DFT results

We ran r2SCAN on CuPt2 (100) (Pnma, #62) (t_film = 7.6 Å) and found that its mean distance to the nearest neighbour is 2.602 Å, its distance between the film's outermost nuclei is 5.660 Å and its shortest distance between two atoms is 2.530 Å.